BeTiC (P6₃/mmc), (0001) surface plane, slab: large | r²SCAN | adsorption energy of Cl by r2SCAN -3.34 eV | adsorption energy of OH by r2SCAN -3.08 eV | adsorption energy of Cl less that of OH by r2SCAN -0.26 eV
CuAl (P213), (210) surface | r²SCAN | adsorption energy of Cl by r2SCAN -1.26 eV
zinc-blende AlAs (F-43m), (110) surface | r²SCAN | adsorption energy of Cl by r2SCAN -0.83 eV
BeTiB (P6₃/mmc), (101̄4) surface plane, slab: large | r²SCAN | adsorption energy of Cl by r2SCAN -2.79 eV | adsorption energy of OH by r2SCAN -2.72 eV | adsorption energy of Cl less that of OH by r2SCAN -0.07 eV
AlZn (R3̄m), (0001) surface plane, slab: large | r²SCAN | adsorption energy of Cl by r2SCAN -0.92 eV
beta-NaFeO2-type magnesium silicon nitride, (100) surface plane, slab: large | r²SCAN | adsorption energy of Cl by r2SCAN -1.64 eV | adsorption energy of OH by r2SCAN -1.50 eV | adsorption energy of Cl less that of OH by r2SCAN -0.14 eV
AlGaTi₃C₂ (P3m1), (0001) surface plane, slab: large | r²SCAN | adsorption energy of Cl by r2SCAN -1.42 eV | adsorption energy of OH by r2SCAN -1.26 eV | adsorption energy of Cl less that of OH by r2SCAN -0.16 eV
AlZnTi₂ (P4/mmm), slab: large | r²SCAN (remark: −2.35 eV on another face) | adsorption energy of Cl by r2SCAN -3.18 eV
FeTi₂H₂ (I4/mmm), (103) surface plane, slab: large | r²SCAN | adsorption energy of Cl by r2SCAN -2.66 eV | adsorption energy of OH by r2SCAN -2.27 eV | adsorption energy of Cl less that of OH by r2SCAN -0.39 eV
Al₃Ni₄Ge (Im3̄m), (110) surface plane, slab: large | r²SCAN | adsorption energy of Cl by r2SCAN -1.04 eV | adsorption energy of OH by r2SCAN -0.70 eV | adsorption energy of Cl less that of OH by r2SCAN -0.34 eV
In₄Mg₃ (Cmmm), (170) surface plane, slab: large | r²SCAN | adsorption energy of Cl by r2SCAN -1.88 eV